Calculated properties

At the DFT-PBEsol level, LiCuNb₂Se₆ (space group R3, no. 146) shows an enthalpy of mixing ΔH_mix from the R3̄ end members CuNbSe₃ and LiNbSe₃ of 6.466 meV per atom.